Calculations on perovskite-type SrZrO3 in which tin replaces 4 of the zirconium atoms in 8 formula units (one stress-free quasi-random supercell, space group: P-1, pseudocubic axes: a ≤ b ≤ c, single domain, temperature: 0 K, strain: fixed) with r2SCAN+rVV10 with PBEsol's Born charges and ε∞ (remark: not checked against measurements) yield a secant permittivity along a between ±1 MV/cm of 23.0, a P_ind along a at 1 MV/cm of 1.94 μC/cm² and an energy storage density (ESD) for a field of 1 MV/cm parallel to a of 0.96 J/cm³. Calculations on Ca-substituted Ruddlesden-Popper Sr5Ti4O13 (1 Ca on Sr sites per 2 f.u.) (stress-free, space group P1, the ideal Ruddlesden-Popper cell's axes a ≤ b, single domain at 0 K and fixed strain) with DFT (PBEsol) (remark: the same calculation in r2SCAN+rVV10 missed its lab check; the cell is polar, so this may be a frozen ferroelectric's response) yield a secant permittivity along a between ±1 MV/cm of 186, an induced polarization along the a axis at 1 MV/cm for the stiffer field polarity of 14.54 μC/cm², an energy stored per unit volume at 1 MV/cm along a, in the less easily polarised sense of 4.87 J/cm³, a polarization change ΔP along a under 1 MV/cm applied in the dielectrically softer sense of 18.23 μC/cm² and a W_st (1 MV/cm, E ∥ a, softer sense) of 5.38 J/cm³. With DFT-LDA, we obtain for perovskite-type KTaO3 in which sodium replaces 2 of the potassium atoms in 8 formula units (one stress-free quasi-random supercell, space group: P4/mmm, pseudocubic axes: a ≤ b ≤ c, single domain, temperature: 0 K, strain: fixed) (remark: the same calculation in r2SCAN+rVV10 missed its lab check; the soft mode is very sensitive to the pseudopotentials) an ε_r along c between E = −1 and +1 MV/cm of 159, a c-axis induced polarization at E = 1 MV/cm of 14.00 μC/cm² and an energy storage density at 1 MV/cm along c of 5.10 J/cm³. Calculations on BaTiO3 in the perovskite structure with 4 Na and 4 Nb substituting for Ba and Ti, respectively, per 8 f.u. (single special quasi-random cell, stress-free bulk, Cc, pseudocubic a ≤ b ≤ c, single domain, 0 K, fixed strain) with DFT-LDA (remark: the same calculation in r2SCAN+rVV10 missed its lab check; seems to include a switch that may be irreversible; the cell is polar, so this may be a frozen ferroelectric's response) yield a secant permittivity along a between ±1 MV/cm of 211, an induced polarization along the a axis at 1 MV/cm for the stiffer field polarity of 7.61 μC/cm², an energy stored per unit volume at 1 MV/cm along a, in the less easily polarised sense of 3.49 J/cm³, a polarization change ΔP along a under 1 MV/cm applied in the dielectrically softer sense of 29.53 μC/cm² and a W_st (1 MV/cm, E ∥ a, softer sense) of 7.56 J/cm³. With DFT (PBEsol), we obtain for rutile TiO2 codoped with 1 In_Ti and 1 P_Ti per 16 f.u. (lowest-energy configuration found, relaxed at zero stress, space group Cm, ideal rutile axes a ≤ b, single domain, clamped, 0 K) (remark: the same calculation in r2SCAN+rVV10 missed its lab check; the cell is polar, so this may be a frozen ferroelectric's response; undoped rutile TiO2 comes out much too soft) an ε_r along c between E = −1 and +1 MV/cm of 169, a P(1 MV/cm) − P(0) along c in the stiffer sense of 14.04 μC/cm², a U_stored (1 MV/cm, E ∥ c, stiffer polarity) of 6.65 J/cm³, a field-induced polarisation along c at 1 MV/cm, softer sense of 15.78 μC/cm² and a c-axis energy storage density (ESD) at 1 MV/cm for the softer polarity of 7.96 J/cm³. With DFT-LDA, we obtain for CaTiO3 in the perovskite structure with 1 Nd and 1 Al substituting for Ca and Ti, respectively, per 8 f.u. (single quasirandom supercell, lattice fixed at its zero-stress parameters, P1 symmetry, a ≤ b ≤ c in pseudocubic notation, single-domain state at 0 K) (remark: the same calculation in r2SCAN+rVV10 missed its lab check; the perovskite cell's tilts and polarity may come from its cation order; the cell is polar, so this may be a frozen ferroelectric's response; r2SCAN+rVV10 overestimates undoped CaTiO3's permittivity) a b-axis relative permittivity between −1 and +1 MV/cm of 99.8, a polarisation response to a 1 MV/cm field along b, in the less polarisable sense of 8.71 μC/cm², an energy storage density at 1 MV/cm along b, in the stiffer direction of 3.97 J/cm³, an electric-field-induced polarisation under 1 MV/cm in the more polarisable sense of the b axis of 8.79 μC/cm² and a stored energy density U under an electric field of 1 MV/cm in the more polarizable sense along b of 3.97 J/cm³.